Calculated properties

clean rutile TiO$_{2}$(110) surface, reaction Ti* + 4 HCOOH(g) → Ti vacancy holding 4 H + Ti(HCOO)4(g) at a top Ti atom (originally bonded to 5 O), A = 1.15 nm² per surface cell by RPBE//r2SCAN+rVV10 (remark: r2SCAN+rVV10 missed its lab check on which materials etch; sensitive to the slab's thickness) -> overall reaction energy per atom removed 0.22 eV
a Si dangling bond (backed by three Si) near the interface of HfSiO4 on Si(001), 0.6 Å into the Si from interface 1, the upper (001) face of Si against HfSiO4, total charge 0, reaction: Si• + H2O → Si-OH + H by LC-ωPBE (remark: one path at one site in one model; the released atom ends up bonded, not free; an end point may not be fully relaxed; more than one step, with one saddle converged; not checked against measurements) -> energy of the transition state relative to the neutral dangling bond alone and H2O in the gas 1.05 eV
polar orthorhombic (Pca21) ZrO2 with Y on 6.25% of the cation sites and Nb on 6.25% of the cation sites, stress-free, one quasi-random Zr28Y2Nb2O64 cell, uniform polarization reversal with the polar and spacer layers swapping roles by r2SCAN+rVV10 (remark: this method missed its lab check; real films switch at far lower fields) -> intrinsic coercive field from the path's steepest slope (forward) 8.3 MV/cm, intrinsic coercive field from the path's steepest slope (backward) 9.4 MV/cm
orthorhombic Ba$_{3}$Hg$_{10}$In [Immm], r²SCAN geometry, a < b < c setting by DFT-HSE06 -> product ρλ of resistivity and mean free path (constant mean free path, along a) 23.3 ×10⁻¹⁶ Ω m², product ρλ of resistivity and mean free path (constant mean free path, along b) 35.5 ×10⁻¹⁶ Ω m², product ρλ of resistivity and mean free path (constant mean free path, along c) 25.3 ×10⁻¹⁶ Ω m², product ρλ of resistivity and mean free path (constant mean free path, from the conductivity's mean over directions) 27.1 ×10⁻¹⁶ Ω m²
the gas-phase dissociation CH2FCH2 → CH2FCH + H, parent molecule: 2-fluoroethyl radical by ωB97M-V//ωB97X-D3(BJ) (remark: not checked against measurements; a ground state's spin is unsure) -> bond dissociation energy at 0 K 4.64 eV
amorphous In-Ga-Zn oxide (In:Ga:Zn = 3:1:2), Ga atom (neighbours O at 1.83, 1.85 and 1.86 Å; nearest metal Ga at 3.10 Å; 1.73 Å from the defect) with the most spin in its sphere at an O vacancy (charge +1; the missing O was bonded to 2 In and 1 Ga; nearest metals Ga at 1.7 Å, In at 2.1 Å, In at 2.4 Å, Ga at 3.4 Å and Zn at 3.5 Å) by DFT-r2SCAN (remark: not checked against measurements; a learned potential made the glass; this method's Ga and In couplings were 30 to 70% too small in two measured radicals; the isotropic part lacks core polarization; this form is never the stable one in HSE06) -> isotropic ⁶⁹Ga hyperfine coupling 1740 MHz, principal ⁶⁹Ga hyperfine value (smallest in size) 1678 MHz, principal ⁶⁹Ga hyperfine value (middle in size) 1680 MHz, principal ⁶⁹Ga hyperfine value (largest in size) 1860 MHz
α-Al$_{2}$O$_{3}$, N$_\text{O}$-H$_\text{i}$, charge +1, C1 symmetry, local vibrational mode: the 2nd highest of 2, a bend or wag of H across its bond to N by DFT-r2SCAN -> harmonic wavenumber 1147 cm-1
tetragonal P42/nmc ZrO$_{2}$ with La substituting 6.25% of the cation sites and charge-compensating vacancies on 1.56% of the O sites, film constrained in plane to the (001) net of the polar phase, biaxially strained by -3%, own lowest-energy orientation, alloy modeled by one Zr$_{30}$La$_{2}$O$_{63}$ SQS by HSE06 on r2SCAN+rVV10 geometries (remark: not checked against measurements) -> calculated band gap (counting any defect levels) 5.58 eV
isolated neutral Ir–Pt atom pair, spin-polarized (unrestricted), lowest state found by scalar-relativistic MP2 (remark: less sure, as one determinant describes the pair poorly; unlike r2SCAN's) -> net number of unpaired spins (2.2 Å apart) 5
amorphous WO$_{3}$ with an OH density of 4.1 nm⁻², as a model of native W oxide, reaction O-H* + MoCp2H2 → O-MoH(C5H5)2* + H2 (MoCp2H2 = bis(cyclopentadienyl)dihydridomolybdenum), slab cell with a surface area of 1.46 nm² by optB88-vdW//r2SCAN+rVV10 (remark: not checked against measurements; one patch of a glass that a learned potential made) -> reaction energy (from the separated reactants to the separated products) -1.30 eV
Mo(NH)Cl$_{5}$ on β-Mo$_{2}$N(001) with both Mo and N atoms in the terminating layer by rev-vdW-DF2 (remark: this method missed its lab check; some starts fell apart, so it may be short-lived) -> formation energy (against Mo(s), HCl(g), NH3(g) and H2(g)) -5.50 eV
the gas-phase dissociative ionization e⁻ + SiCl3(NCO) → SiCl3 + NCO⁺ + 2 e⁻ by PBE0-D3(BJ)//ωB97X-D3(BJ) (remark: not checked against measurements) -> thermochemical threshold energy at 0 K 16.66 eV
GaN, V$_\text{N}$ center, total magnetic moment 1 μB for q = +2 and 0 μB for q = +1 by DFT-r2SCAN (remark: one charge is never the lowest (negative U); one charge would lose its carrier to a band; such barriers missed their lab check, and real ones can be far lower) -> classical capture barrier from the configuration-coordinate curves (hole capture at charge +1) 0.27 eV
amorphous In-Ga-Zn oxide (In:Ga:Zn = 1:2:1), In atom (with a share of the trapped electrons; neighbours O at 2.14, 2.15, 2.21 and 2.41 Å; nearest metal Ga at 2.67 Å; 1.85 Å from the defect) at an O vacancy holding one H (charge -1; as H on metal; the missing O was bonded to 2 In and 1 Ga; nearest metals Ga at 1.6 Å, In at 1.9 Å, In at 2.3 Å, In at 3.2 Å and Zn at 3.3 Å) by LAK ΔSCF on r2SCAN geometries (remark: not checked against measurements; a learned potential made the glass; metals trap two of the electrons, and in HSE06 such forms are almost never as stable as charge +1; without the cell's charged background, about 0.2 eV higher per unit of positive charge) -> core-level In 3d binding-energy shift (relative to its element's mean in the defect-free film) -0.28 eV
InGaZnO$_{4}$ (amorphous), Zn atom (bonded to 4 O; 3.36 Å from the defect) at an O vacancy holding one H (charge -1; as H on metal; the missing O was bonded to 1 Ga and 2 Zn; nearest metals Ga at 1.8 Å, Zn at 2.1 Å, In at 2.5 Å, Zn at 3.0 Å and Zn at 3.4 Å) by DFT-r2SCAN (remark: not checked against measurements; a learned potential made the glass; metals trap two of the electrons, and in HSE06 such forms are almost never as stable as charge +1; includes a lasting rearrangement of the glass; without the cell's charged background, about 0.2 eV higher per unit of positive charge; with the core hole its sign may differ) -> initial-state Zn 1s binding-energy shift (relative to its element's mean in the defect-free film) 0.50 eV, initial-state Zn 1s binding-energy shift (relative to the same atom without the defect) 0.23 eV
gas-phase reaction [AlBr3]2 → 2 AlBr3 by a collision-limit estimate on r2SCAN-D4//PBE0-D3(BJ) (remark: not checked against measurements) -> log10 of an upper bound on the high-pressure rate constant in s⁻¹ (200 °C) 6.1, log10 of an upper bound on the high-pressure rate constant in s⁻¹ (300 °C) 8.4, log10 of an upper bound on the high-pressure rate constant in s⁻¹ (400 °C) 10.0
bare InP(110) surface, O atom (bonded to H and C) of intact adsorbed acetic acid, surface coverage 0.68 nm⁻² by HSE06 ΔSCF on r2SCAN+rVV10 geometries (remark: its lab check passed, but had no case like this; less sure, as electrons probably drifted into a level that the hole pulls down) -> core-level O 1s binding energy (from the vacuum level of the adsorbate-free surface, calibrated to one measured line) 538.78 eV
monoclinic HfO2(010) between TiN(001) electrodes with 7.5 more O per nm², O atom (bonded to 2 Ti at 1.73 to 2.19 Å and 1 Hf at 2.10 Å; 3.0 Å from the defect's centre; 2.1 Å into the monoclinic HfO2(010) from the electrode's outer plane) at Al on Hf's site (3.4 Å into the monoclinic HfO2(010) from the electrode's outer plane) in a stack by PBEsol ΔSCF on r2SCAN geometries (remark: atoms' shifts narrowly missed their lab check; one small model of the interface; the shift's zero is unsure by a few tenths of an eV) -> core-level O 1s binding-energy shift (relative to the mean line 3 to 5.5 Å from the metal in the monoclinic HfO2(010) without the defect) -0.75 eV, initial-state part of the O 1s shift (relative to the mean line 3 to 5.5 Å from the metal in the monoclinic HfO2(010) without the defect) 0.05 eV, final-state (screening) part of the O 1s shift (relative to the mean line 3 to 5.5 Å from the metal in the monoclinic HfO2(010) without the defect) -0.80 eV
polar dissociation of an isolated AlH$_{3}$(CO) molecule to AlH$_{2}$(CO)⁺ and H⁻ by electron impact by CCSD(T)//ωB97X-D3(BJ) (remark: not checked against measurements) -> thermochemical threshold energy at 0 K 9.38 eV
gaseous SiH3CH2SiH2 by ωB97M-V//ωB97X-D3(BJ) (remark: not checked against measurements) -> adiabatic ionization energy (the cation is rearranged) 6.51 eV
a-In-Zn-O (cation ratio In:Zn = 5:1), O atom (bonded to 4 In at 2.13 to 2.25 Å), defect-free, melt-quenched sample 1 by LAK on r2SCAN geometries (remark: such values missed their lab check; a learned potential made the glass) -> quadrupole coupling C_Q of ¹⁷O -1.22 MHz
splitting of Al(CH$_{3}$)I* into AlI* and CH$_{3}$* on the Al$_{3}$Ta(110) surface with aluminum as the outermost layer by RPBE//rev-vdW-DF2 (remark: the saddle has no imaginary mode on a rigid slab; the surface itself rearranges) -> activation barrier from the adsorbed reactant 0.87 eV
P-4m2 phase of Si$_{3}$Ge with 1.5×10²¹ phosphorus atoms per cubic centimeter filling 12.5% of the germanium lattice positions, ordered alloy supercell, periodic charge-neutral doping, pristine r2SCAN lattice constants, SOC not included by TASK on r2SCAN geometries (remark: the same calculation in HSE06 missed its lab check; the sampled k-points may miss some valleys) -> Fermi level above the valence band edge 1.322 eV, optical effective mass of the electrons 0.461 m_e, unscreened plasma energy 2.12 eV
gaseous ZrCp(OtBu)3 by PBE0-D3(BJ) -> shortest Zr-C distance (centre to ligand) 2.554 Å, longest Zr-C distance (centre to ligand) 2.566 Å, Zr-O distance (centre to ligand) 1.928 Å, intrinsic atomic orbital charge on the central Zr 1.50 e, Bader charge on the central Zr 2.52 e
the Σ3 (441)/(225)[1-10] asymmetric tilt grain boundary in fcc Al by PBEsol + Landauer transport (remark: the same calculation in r2SCAN missed its lab check) -> specific resistance 0.220 fΩ m², mean electron reflection probability (incident from the (441) grain) 23.1 %, mean electron reflection probability (incident from the (225) grain) 25.9 %, Landauer conductance per area 1.117 ×10¹⁵ S/m²
α-cristobalite SiO$_{2}$(101) surface with 4.9 single silanol groups per nm², Br atom (bonded to Hf; accepting an H bond from O; one of 4 alike) of intact adsorbed HfBr4, surface coverage 0.61 nm⁻² by HSE06 ΔSCF on r2SCAN+rVV10 geometries (remark: its lab check passed, but had no case like this) -> core-level Br 3d5/2 binding energy (from the vacuum level of the adsorbate-free surface, calibrated to one measured line) 74.53 eV
a-InGaZnO (In:Ga:Zn = 1:3:2), O atom (bonded to 2 Ga and 2 Zn at 1.85 to 2.42 Å), defect-free, melt-quenched sample 3 by HSE06 on r2SCAN geometries (remark: such values missed their lab check; a learned potential made the glass) -> quadrupole coupling C_Q of ¹⁷O 4.72 MHz
the gas-phase dissociative ionization e⁻ + YBr2 → YBr + Br⁺ + 2 e⁻ by B2GP-PLYP-D3(BJ)//ωB97X-D3(BJ) (remark: not checked against measurements) -> thermochemical threshold energy at 0 K 16.05 eV
one palladium atom on a suspended hexagonal BN single layer with a four-atom nanopore centred on a missing N site, its three neighbours also missing by rev-vdW-DF2 on r2SCAN+rVV10 geometries (remark: not checked against measurements; the top is a crossing of two electronic states; assumes that the spin changes freely; leaving the opening costs more) -> barrier to pass through the sheet from where it lands 0.03 eV
gas-phase oxidative addition Ir(Me-amd)(CO)2 + H2 → IrH2(Me-amd)(CO)2, Me-amd: N,N'-dimethylacetamidinate by transition-state theory with Eckart tunneling on ωB97M-V//ωB97X-D3(BJ) (remark: this method missed its lab check on rates; may be far slower at low pressure) -> log10 of the rate constant in cm³ molecule⁻¹ s⁻¹ (100 °C, high-pressure limit) -22.9, log10 of the rate constant in cm³ molecule⁻¹ s⁻¹ (200 °C, high-pressure limit) -20.6, log10 of the rate constant in cm³ molecule⁻¹ s⁻¹ (300 °C, high-pressure limit) -19.1, log10 of the rate constant in cm³ molecule⁻¹ s⁻¹ (400 °C, high-pressure limit) -18.0
a-In-Ga-O (cation ratio In:Ga = 3:1), O atom (bonded to 3 Ga; 3.57 Å from the defect) at interstitial H (charge -1; as H on metal; nearest metals In at 1.8 Å, In at 1.9 Å, Ga at 2.8 Å, Ga at 3.0 Å and Ga at 3.7 Å) by DFT-r2SCAN (remark: not checked against measurements; a learned potential made the glass; usually not the lowest form at this charge; without the cell's charged background, about 0.2 eV higher per unit of positive charge; with the core hole its sign may differ) -> initial-state O 1s binding-energy shift (relative to its element's mean in the defect-free film) 0.34 eV, initial-state O 1s binding-energy shift (relative to the same atom without the defect) -0.16 eV
an isolated pair of neutral N and Cu atoms, lowest electronic state found, positive if the Cu end is positive by scalar-relativistic r2SCAN -> dipole moment (1.5 Å apart) 2.86 D